## Cp-covered Al-terminated Ni$_{2}$Al$_{3}$(10-11), cell cross-section 1.93 nm^2
rev-vdW-DF2 results
remark: not checked against measurements
average formation energy per adsorbate at a coverage of 3.6 nm⁻², relative to gas-phase CH$_{4}$ and H$_{2}$: 4.98 eV
average formation energy per adsorbate at a coverage of 4.1 nm⁻², relative to gas-phase CH$_{4}$ and H$_{2}$: 5.19 eV
average formation energy per adsorbate at a coverage of 5.2 nm⁻², relative to gas-phase CH$_{4}$ and H$_{2}$: 5.59 eV